We ran RPBE on rescaled r²SCAN geometries on the Al_Si–O_Ni pair with O off-center in nickel monosilicide [Pnma] (MnP prototype, 96-site cell, pair distance d = 3.64 Å vs 4.09 Å between their ideal sites, no host neighbors in common, O 3-fold coordinated by Si) (remark: not checked against measurements; may include binding to the vacancy beside O) and found that its Eb (positive if bound) is 0.006 eV.
When one Sn atom on free-standing graphene with a divacancy whose 4 rim atoms each carry one H is calculated with rev-vdW-DF2 on r²SCAN+rVV10 geometries (remark: the same calculation in r2SCAN+rVV10 missed its lab check), the adsorption energy at the most stable site, relative to the isolated atom (positive = bound) is 1.20 eV, the energy at the top of the pass-through barrier, relative to the atom far from the sheet is 1.62 eV, the ΔE at the most stable site, relative to an adatom on the defect-free sheet is -0.73 eV and the energy at the top of the pass-through path measured from the adatom state on the pristine monolayer is 2.09 eV.
When the defect pair of silicon and off-center fluorine, each replacing one aluminum atom, in aluminum [Fm-3m] (separated by 4.11 Å, their lattice sites by 2.82 Å, no host atom adjacent to both, 3 Al around F, 108-site supercell) is calculated with RPBE on rescaled r²SCAN geometries (remark: the same calculation in r2SCAN missed its lab check on indium's pairs in Cu and Ag; takes r2SCAN's k-mesh correction, which is too large for this functional; may include binding to the vacancy beside F), the Eb (positive if bound) is 0.050 eV.
When one Bi atom on free-standing monolayer 1H-WSe2 with a vacancy of one W and all its six Se neighbours is calculated with HSE06+rVV10 on r²SCAN+rVV10 geometries (remark: the same calculation in r2SCAN+rVV10 missed its lab check; the empty opening is metastable), the adsorption energy at the most stable site, relative to the isolated atom (positive = bound) is 6.25 eV and the ΔE at the most stable site, relative to an adatom on the defect-free sheet is -5.90 eV.
We ran RPBE on r²SCAN+rVV10 geometries on individual Ru atom on substrate-free graphene with an isolated C monovacancy (remark: the same calculation in r2SCAN+rVV10 missed its lab check) and found that its adsorption energy at the most stable site, relative to the isolated atom (positive = bound) is 8.03 eV, its energy at the top of the pass-through barrier, relative to the atom far from the sheet is -3.85 eV, its ΔE at the most stable site, relative to an adatom on the defect-free sheet is -7.11 eV and its energy at the top of the pass-through path measured from the adatom state on the pristine monolayer is -2.93 eV.
When a pair of substitutional manganese (replacing copper) and interstitial carbon atoms in copper [Fm-3m] (separated by 3.08 Å, 3 host atoms adjacent to both, 6 Cu around C, 108-site supercell) is calculated with PBEsol on rescaled r²SCAN geometries (remark: not checked against measurements), the Eb (positive if bound) is 0.030 eV.
We ran RPBE-D3(0) on r²SCAN+rVV10 geometries on one B atom on free-standing monolayer h-BN with a divacancy (remark: barely checked against measurements) and found that its adsorption energy at the most favorable site (isolated-atom reference, positive if exothermic) is 9.50 eV and its energy relative to an adatom on the pristine sheet (at its deepest site) is -8.93 eV.
When the H_i–H_i defect pair in ruthenium [P63/mmc] (96-site supercell, pair separation 3.47 Å, 1 common host neighbor, each H coordinated by 6 Ru) is calculated with RPBE on rescaled r²SCAN geometries (remark: not checked against measurements), the Eb (positive if bound) is -0.013 eV.
We ran RPBE on rescaled r²SCAN geometries on the N-O pair (interstitial N and interstitial O) in Rh [Fm-3m] (108-site supercell, 4.14 Å apart, sharing no host neighbours, N beside 6 Rh, O beside 4 Rh) (remark: not checked against measurements) and found that its Eb (positive if bound) is 0.041 eV.
We ran HSE06+rVV10 on r²SCAN+rVV10 geometries on a single Cu adatom on suspended graphene with a tetravacancy made by removing one C atom and its three neighbours, each of its 6 edge atoms terminated by one H (remark: the same calculation in r2SCAN+rVV10 missed its lab check) and found that its adsorption energy at the most stable site, relative to the isolated atom (positive = bound) is 1.33 eV, its energy at the top of the pass-through barrier, relative to the atom far from the sheet is -0.33 eV, its ΔE at the most stable site, relative to an adatom on the defect-free sheet is -1.08 eV and its energy at the top of the pass-through path measured from the adatom state on the pristine monolayer is -0.08 eV.
We ran r²SCAN+rVV10 on one Ag atom on substrate-free monolayer 1H-MoS2 with a Mo-centred vacancy including three of its first-shell S atoms (cut from the top face) (remark: this method missed its lab check) and found that its adsorption energy at the most stable site, relative to the isolated atom (positive = bound) is 2.58 eV, its energy at the top of the pass-through barrier, relative to the atom far from the sheet is -2.23 eV, its formation energy at the most stable site, referenced to bulk Ag is 0.58 eV, its energy at the through-sheet saddle point with respect to bulk silver is 0.94 eV, its ΔE at the most stable site, relative to an adatom on the defect-free sheet is -1.71 eV and its energy at the top of the pass-through path measured from the adatom state on the pristine monolayer is -1.36 eV.
We ran rev-vdW-DF2 on r²SCAN+rVV10 geometries on a single Re atom on free-standing graphene with a three-atom vacancy (remark: the same calculation in r2SCAN+rVV10 missed its lab check; a second code binds it more weakly) and found that its adsorption energy at the most stable site, relative to the isolated atom (positive = bound) is 9.29 eV and its energy at the top of the pass-through barrier, relative to the atom far from the sheet is -8.93 eV.
We ran HSE06+rVV10 on r²SCAN+rVV10 geometries on one Zr atom on free-standing graphene with a divacancy whose 4 rim atoms each carry one H (remark: the same calculation in r2SCAN+rVV10 missed its lab check; a lower state that displaces an atom of the sheet isn't counted) and found that its adsorption energy at the most stable site, relative to the isolated atom (positive = bound) is 3.80 eV and its ΔE at the most stable site, relative to an adatom on the defect-free sheet is -1.79 eV.
We ran HSE06+rVV10 on r²SCAN+rVV10 geometries on one Ti atom on free-standing monolayer h-BN with a six-atom hole (one ring) (remark: the same calculation in r2SCAN+rVV10 missed its lab check) and found that its adsorption energy at the most stable site, relative to the isolated atom (positive = bound) is 6.48 eV and its ΔE at the most stable site, relative to an adatom on the defect-free sheet is -5.78 eV.
We ran HSE06+rVV10 on r²SCAN+rVV10 geometries on one Li atom on free-standing monolayer 1H-MoS2 with one S vacancy in the top face, under 4% biaxial tensile strain (remark: the same calculation in r2SCAN+rVV10 missed its lab check) and found that its adsorption energy at the most stable site, relative to the isolated atom (positive = bound) is 3.38 eV, its energy at the top of the pass-through barrier, relative to the atom far from the sheet is -0.24 eV, its ΔE at the most stable site, relative to an adatom on the defect-free sheet is -0.75 eV and its energy at the top of the pass-through path measured from the adatom state on the pristine monolayer is 2.39 eV.
When lone Sb atom on a substrate-free h-BN monolayer having a single vacancy at an B site is calculated with r²SCAN+rVV10 (remark: this method missed its lab check), the adsorption energy at the most stable site, relative to the isolated atom (positive = bound) is 8.17 eV, the formation energy at the most stable site, referenced to bulk Sb is -5.38 eV and the ΔE at the most stable site, relative to an adatom on the defect-free sheet is -8.01 eV.